At the r²SCAN level, SmErPt in Pnma shows an energy of formation of -1.03 eV per atom.

According to r²SCAN, Zr2Ni3Al5 in Cmc21 has an energy of formation of -0.64 eV per atom.

According to r²SCAN, Mo8Ru56O in P3m1 (no spin) has an energy of formation of -0.02 eV per atom.

At the r²SCAN level, hardystonite (Ca2ZnSi2O7) shows an energy of formation of -3.00 eV per atom.